Q: What does r2SCAN give for GaLaCa2N (P4/mmm, no. 123)?
A: The ρ × λ (worst axis) is 37.2 ×10⁻¹⁶ Ω m².

Task: estimate the r2SCAN result for HfNiSrS3 (P21/m, no. 11).
Answer: ρ × λ (worst axis) 307 ×10⁻¹⁶ Ω m² and degree of transport spin polarisation 11 %